DFT results

DD-RSH-CAM gives potassium at an interstitial site (Kᵢ) in triclinic Ge₄Se₃S (space group P1̄) (an ordered alloy) (remark: the guest may have taken a host atom's site; this charge state isn't settled) a nearest-neighbour K–S distance, charge state -1 of 2.94 angstrom.